First-principles data

Formula, Space group, Theory, Intensity reflection coefficient at 450 nm [%], Intensity reflection coefficient at 550 nm [%], Intensity reflection coefficient at 633 nm [%], Intensity reflection coefficient at 650 nm [%]
VCr3, "Cmcm, no. 63", r²SCAN, 56, 57, 57, 56